compound	symmetry	system	theory	remark	result
wurtzite GaN	-	complex of a vacant Ga site and S on the N site (Va_Ga–S_N), charge +1, spin 3/2, about C3v symmetry, nucleus: S with 3 Ga at 2.29 Å, part of the defect, 3.04 Å from the atom with the most spin	PBEsol on HSE06 geometries	the ground state is unsure	³³S quadrupolar coupling constant C_Q -1.73 MHz; net unpaired spin inside the atomic Voronoi polyhedron 0.152 electrons
monoclinic HfO2	-	complex of S on the O site and Ca on the Hf site (S_O–Ca_Hf), charge +1, spin 1/2, on the O site with 3 Hf at a mean 2.08 Å, about C1 symmetry, nucleus: S with 1 O at 1.64 Å, 2 Hf at 2.50 to 2.60 Å and 1 Ca at 2.68 Å, part of the defect and with the most spin	DD-PBE0 on HSE06 geometries	this charge is never the stable one; the sign means little, as η is near 1	³³S quadrupolar coupling constant C_Q -48.1 MHz
α-quartz GeO2	P3121	S on O's site, charge +1, spin 1/2, about C1 symmetry, nucleus: S with 2 Ge at 2.26 to 2.28 Å, part of the defect and with the most spin	DD-PBE0 on HSE06 geometries	a lower, rearranged state exists	³³S quadrupolar coupling constant C_Q -29.8 MHz; net unpaired spin inside the atomic Voronoi polyhedron 0.860 electrons
diamond cubic Si	Fd-3m	S on Si's site next to interstitial H, charge 0, spin 1/2, about C3v symmetry, nucleus: S with 3 Si at 2.33 to 2.34 Å, part of the defect, 2.33 Å from the atom with the most spin	r²SCAN on HSE06 geometries	the cell is far too small for this state	³³S quadrupolar coupling constant C_Q 23.4 MHz; net unpaired spin inside the atomic Voronoi polyhedron 0.038 electrons
alpha-quartz SiO2	P3_221	complex of interstitial H and S on the O site (H_i–S_O), charge 0, spin 1/2, about C1 symmetry, nucleus: S with 2 Si at 2.08 to 2.09 Å and 1 H at 2.21 Å, part of the defect, 2.21 Å from the atom with the most spin	r²SCAN on HSE06 geometries	this charge is never the stable one; the sign means little, as η is near 1	³³S quadrupolar coupling constant C_Q -15.7 MHz
monoclinic Ga2O3	-	complex of S on the O site and Li on the Ga site (S_O–Li_Ga), charge -1, spin 1/2, on the Ga site with 4 O at a mean 1.84 Å and the O site with 3 Ga at a mean 1.91 Å, about Cs symmetry, nucleus: S with 2 Ga at 2.30 Å and 1 Li at 2.37 Å, part of the defect and with the most spin	HSE06	this charge is never the stable one	³³S quadrupolar coupling constant C_Q -36.2 MHz; asymmetry parameter η 0.15; net unpaired spin inside the atomic Voronoi polyhedron 0.747 electrons; l = 0 projected spin population in the atom's PAW sphere 0.015 electrons; p-projected spin magnetization within the atom's PAW sphere 0.474 electrons; atomic d spin population ρ_d (PAW sphere) 0.001 electrons